First-principles data

compound  space group  method  remark  alloy formation enthalpy from the Pc parent compounds HfZrO4 and HfTiO4 [meV per atom]
ordered Hf0.5Zr0.25Ti0.25O2  P1, No. 1  HSE03  doubtful: it includes the strain energy of another functional's geometry  12.26